{"compound": "bismuth oxyselenide", "space_group": "I4/mmm", "system": "cadmium on the bismuth site, sublattice concentration 1/10", "method": "rev-vdW-DF2", "remark": "doubtful: it includes the strain energy of another functional's geometry", "substitution energy E_sub [eV]": 1.1}
{"compound": "δ-Al3Ni2", "space_group": "P-3m1", "system": "Mo substituting for Al (6-fold site), 1 in 18", "method": "r²SCAN", "remark": "doubtful", "substitution energy E_sub [eV]": 2.9}
{"compound": "fluorite-type cobalt disilicide", "space_group": "Fm-3m", "system": "sodium on the silicon site, sublattice concentration 1/16", "method": "vdW-DF3-opt2", "substitution energy E_sub [eV]": 3.1}
{"compound": "Ca3IrIn3Ge2", "space_group": "P31m", "system": "arsenic on the germanium site, sublattice concentration 1/6", "method": "AM05", "remark": "doubtful: it includes the strain energy of another functional's geometry", "substitution energy E_sub [eV]": -1.0}